When the band of the O-H stretch of hydrogen-bonded OH bonded to two Hf (the highest in wavenumber of 3 such; one mode per cell) at the reacting site after the step O-H* + TiCl4 → O-TiCl3* + HCl on hydroxylated monoclinic HfO2(-111), with 2.3 terminal OH and 2.3 bridging OH per nm² (1.3 nm² cell) is calculated with DFT-PBEsol (remark: not checked against measurements; the product may have lower forms; rough, from few k-points), the I_IR per cell (in-plane, x + y) is 1000 km/mol.